DFT results

compound	symmetry	theory	result
Tm5Ir3	P63/mcm	r2SCAN	field gradient Vzz (Ir) -10.7 ×10²¹ V/m²; field gradient's asymmetry (Ir) 0.78; quadrupole coupling size (Ir) 212 MHz; highest NQR line (Ir) 116 MHz
Ca2Ag3AuGa4	P-4m2	r2SCAN	field gradient Vzz (Au) 1.95 ×10²¹ V/m²; field gradient's asymmetry (Au) 0.00
La3Mg3IrAu2	P-62m	r2SCAN	field gradient Vzz (Ir) -10.9 ×10²¹ V/m²; field gradient's asymmetry (Ir) 0.00; quadrupole coupling size (Ir) 214 MHz; highest NQR line (Ir) 107 MHz
Zr2NiOsBi2	I-42d	r2SCAN	field gradient Vzz (Os) 0.95 ×10²¹ V/m²; field gradient's asymmetry (Os) 0.00; quadrupole coupling size (Os) 19.9 MHz; highest NQR line (Os) 9.93 MHz
Y2PtZn	P21/m	r2SCAN	field gradient Vzz (Pt) 23.4 ×10²¹ V/m²; field gradient's asymmetry (Pt) 0.31
Sc2IrPd3Ge4	P-4m2	r2SCAN	field gradient Vzz (Ir) -5.94 ×10²¹ V/m²; field gradient's asymmetry (Ir) 0.00
SrIrCu	Imma	r2SCAN	field gradient Vzz (Ir) -18.5 ×10²¹ V/m²; field gradient's asymmetry (Ir) 0.02
Mg2PtSn2	C2/m	r2SCAN	field gradient Vzz (Pt) -12.6 ×10²¹ V/m²; field gradient's asymmetry (Pt) 0.38
Pt2Cu2Au3	P-1	r2SCAN	field gradient Vzz (Pt) 1.94 ×10²¹ V/m²; field gradient's asymmetry (Pt) 0.63
Sr2Au3Zn6	P-62m	r2SCAN	field gradient Vzz (Au) -19.9 ×10²¹ V/m²; field gradient's asymmetry (Au) 0.93; quadrupole coupling size (Au) 264 MHz; highest NQR line (Au) 150 MHz
HgZn(SCN)4	I-4	r2SCAN	field gradient Vzz (Hg) 8.98 ×10²¹ V/m²; field gradient's asymmetry (Hg) 0.00; quadrupole coupling size (Hg) 84.0 MHz; highest NQR line (Hg) 42.0 MHz
Pt2Ag2Au3	C2/m	r2SCAN	field gradient Vzz (Pt) -1.72 ×10²¹ V/m²; field gradient's asymmetry (Pt) 0.36